Calculated properties

1. Al7La3Mg2 (space group R-3m), neutral lanthanum vacancy defect (20-fold site), 48-atom supercell, elemental reference states: LDA (remark: doubtful: it includes the strain energy of another functional's geometry) defect formation energy 2.15 eV